DFT results

Calculations on Si₂Ge₃C₃ (#160) with WC (remark: doubtful: it includes the strain energy of another functional's geometry) yield an alloy formation enthalpy from the P-43m parent compounds Si₅C₃ and Ge₅C₃ of 41.32 meV/atom.